DFT results

orthorhombic Sr3SnS4(010) surface (Pmmm) by DFT-r2SCAN => surface energy γ 0.40 J/m²
α-PbO2-type MnF2(001) surface by r2SCAN+U => surface energy γ 0.65 J/m²
monoclinic Y5Au2(31-1) surface (C2/c) by DFT-r2SCAN (remark: perhaps lowered by a distortion) => surface energy γ 1.16 J/m²
hexagonal Yb2Fe3O7(10-10) surface (P63/mmc) by DFT-r2SCAN => surface energy γ 0.95 J/m²
hexagonal Ti3Se4(21-30) surface (P63/m) by DFT-r2SCAN => surface energy γ 0.65 J/m²
rhombohedral Y3RuO6(31-42) surface (R-3) by DFT-r2SCAN (remark: may be polar) => surface energy γ 1.36 J/m²
triclinic Li7TaO6(010) surface (P1) by DFT-r2SCAN => surface energy γ 0.96 J/m²
Ta4Fe4Si7 (I4/mmm), (310) surface by DFT-r2SCAN => surface energy γ 2.40 J/m²